| Compound | Space group | Case | Theory | Remark | Result |
|---|---|---|---|---|---|
| Rh$_{3}$Cu$_{5}$ | R$\bar{3}$m, No. 166 | neutral Rh-on-Cu antisite defect (site 2 of 3), 32-atom simulation cell | DFT-HSE06 | - | density of states within about 0.4 eV of the Fermi level 0.634 states/eV per atom |
| Pt$_{4}$Cu$_{3}$AgBi$_{8}$ | P$\bar{3}$m1, No. 164 | - | DFT-r2SCAN | - | density of states within about 0.4 eV of the Fermi level 0.382 states/eV per atom; energy of mixing from PtAgBi2 and PtCuBi2 in the P-3m1 structure 11.82 meV/atom |
| ZnAu$_{2}$F$_{8}$ | P2$_{1}$/c, No. 14 | Hg at the Zn position, 1 out of 4 | DFT-HSE06 | - | computed widest gap near the Fermi level 3.971 eV; computed gap between filled and empty levels 3.971 eV |
| Sr$_{2}$CaRuO$_{6}$ | Fm$\bar{3}$m, No. 225 | - | SevenNet-0 (machine-learned potential) | not the ground state | Poisson's ratio (Hill average) 0.424; longitudinal speed of sound in a polycrystal 5.372 km/s; transverse speed of sound in a polycrystal 1.956 km/s; elastic Debye temperature 273.1 K |
| In$_{2}$AlN$_{2}$As | Imm2, No. 44 | - | DFT-PBEsol | - | formation energy -0.25 eV/atom |
| ordered CuSbSe$_{0.75}$S$_{0.25}$Te | Pm, No. 6 | - | rev-vdW-DF2 | doubtful: the gap is so narrow that the bands may be inverted | hole mass (harmonic mean over directions) 0.501 m_e |
| PtSSe | R-3m | sheet, 1 layer | MS1 | doubtful | electron affinity 3.88 eV |
| Ti$_{2}$CF$_{2}$ MXene | - | nanosheet, 3 ML | r2SCAN+D3(BJ) | - | density of states within about 0.2 eV of the Fermi level 0.353 states/eV per atom |
| La2IrAu3Ga4 | P-4m2 | neutral Ga vacancy (site 1 of 3), 30-atom cell, from the pure elements | DFT-r2SCAN | - | formation energy 1.40 eV |
| Pb$_{3}$SnS$_{4}$ | R$\bar{3}$m, No. 166 | - | DFT-HSE06 | - | computed widest gap near the Fermi level 0.551 eV; computed gap between filled and empty levels 0.551 eV |
| LaScVAsO$_{8}$ | I$\bar{4}$m2, No. 119 | - | TPSS | - | volume 13.7 Å³/atom |
| Pd3Au8 | C2/m | neutral Pd vacancy (next to 11 Au and 1 Pd), 33-atom cell, Au-rich | MACE-MPA-0 (machine-learned potential) | - | formation energy 0.48 eV |
| LaAlWO$_{6}$ | P312, No. 149 | (11$\bar{2}$0) face, 10.1 Å slab | r2SCAN+D3(BJ) | - | surface energy 1.32 J/m2 |
| ordered Mg$_{3}$PdAl$_{0.5}$Ga$_{0.5}$ | Pmm2, No. 25 | - | DFT-PBEsol | - | formation energy -0.35 eV/atom |
| Ta$_{4}$Mo | R$\bar{3}$m, No. 166 | (0001) face, 9.4 Å slab | DFT-PBEsol | - | work function 3.77 eV |
| CaRhNiSi2 | I-4m2 | - | DFT-HSE06 | doubtful: it includes the strain energy of another functional's geometry | formation energy -0.83 eV/atom |